Within GGA-PBEsol, paraelectric lithium metaniobate (R-3c, No. 167) (under 1.5 GPa) is found to have a ΔV/V<sub>0</sub> of -0.952 %.
Within GGA-PBE, Cu<sub>2</sub>SSe (P3m1, No. 156) (under 10 GPa) is found to have a ΔV/V<sub>0</sub> of -10.14 %.
lead-tin yellow type I (Pb<sub>2</sub>SnO<sub>4</sub>) (P4<sub>2</sub>/mbc, No. 135) (under 6 GPa) was studied in GGA-PBE, where its ΔV/V<sub>0</sub> equals -9.372 %.
Within r2SCAN+rVV10, Ga<sub>2</sub>Al<sub>4</sub>N<sub>3</sub>Sb<sub>3</sub> (P3m1, No. 156) (under 1.5 GPa) is found to have a ΔV/V<sub>0</sub> of -2.095 %.
BiSbTe<sub>3</sub> (R3m, No. 160) (under 4.5 GPa) was studied in PBE+D3(BJ), where its ΔV/V<sub>0</sub> equals -8.042 %.
Within GGA-PBEsol, barium silicide (P6/mmm, No. 191) (under 1 GPa) is found to have a ΔV/V<sub>0</sub> of -1.589 %.
ZnSnO<sub>2</sub> (P4/nmm, No. 129) (under 8 GPa) was studied in rev-vdW-DF2, where its ΔV/V<sub>0</sub> equals -9.960 %.
Within GGA-PBEsol, PbZnTe<sub>2</sub> (I4/mcm, No. 140) (under 1 GPa) is found to have a ΔV/V<sub>0</sub> of -1.978 %.
Co<sub>3</sub>NiCu<sub>3</sub>Zn (P-6m2, No. 187) (under 4 GPa) was studied in GGA-PBEsol, where its ΔV/V<sub>0</sub> equals -1.955 %.
Within GGA-PBE, LaCuNCl (R3m, No. 160) (under 1.5 GPa) is found to have a ΔV/V<sub>0</sub> of -2.343 %.
Within rev-vdW-DF2, PbTiCSn (P3m1, No. 156) (under 8 GPa) is found to have a ΔV/V<sub>0</sub> of -8.914 %.
Within GGA-PBEsol, WC-type NbN (P-6m2) (at 4 GPa) is found to have a ΔV/V<sub>0</sub> of -1.151 %.
Within r²SCAN, Ga2AsBi (P-4m2) (at 1 GPa) is found to have a ΔV/V<sub>0</sub> of -1.780 %.
Within r²SCAN, MgZnSSe (P3m1, No. 156) (under 1.5 GPa) is found to have a ΔV/V<sub>0</sub> of -2.274 %.
tricalcium tungstate (R-3, No. 148) (under 4 GPa) was studied in GGA-PBEsol, where its ΔV/V<sub>0</sub> equals -3.143 %.
Within GGA-PBEsol, Sb<sub>3</sub>GaAs<sub>4</sub> (P3m1, No. 156) (under 1 GPa) is found to have a ΔV/V<sub>0</sub> of -3.256 %.
Within GGA-PBE, TaMoN<sub>2</sub> (P-6m2, No. 187) (under 6 GPa) is found to have a ΔV/V<sub>0</sub> of -1.734 %.
RuMo<sub>4</sub> (I4/mmm, No. 139) (under 4.5 GPa) was studied in GGA-PBE, where its ΔV/V<sub>0</sub> equals -1.691 %.
Ru<sub>4</sub>Pt<sub>2</sub>NiAl<sub>7</sub> (P4mm, No. 99) (under 6 GPa) was studied in r²SCAN, where its ΔV/V<sub>0</sub> equals -2.648 %.
Within r2SCAN+rVV10, Ga3B3N5As (P3m1) (at 1 GPa) is found to have a ΔV/V<sub>0</sub> of -0.773 %.
KScSn2O6 (P4/mmm) (at 8 GPa) was studied in GGA-PBEsol, where its ΔV/V<sub>0</sub> equals -4.370 %.
GeSi<sub>3</sub>O<sub>8</sub> (P-4m2, No. 115) (under 3 GPa) was studied in GGA-PBE, where its ΔV/V<sub>0</sub> equals -2.098 %.
CoCuAl<sub>2</sub> (P4/mmm, No. 123) (under 10 GPa) was studied in GGA-PBEsol, where its ΔV/V<sub>0</sub> equals -5.467 %.
Within PBE+D3(BJ), NbMo<sub>3</sub>S<sub>7</sub>Se (P3m1, No. 156) (under 8 GPa) is found to have a ΔV/V<sub>0</sub> of -9.725 %.